Computed values

According to PBE+D3(BJ), gamma-GaSe [R3m, No. 160] (under biaxial strain of +2% in the (0001) plane) has a conduction-band effective mass of 0.07 m₀. Experiment gives unstrained GaSe (phase not stated) an electron mass of 0.5 m_e (in the basal plane, indirect-gap conduction band minimum).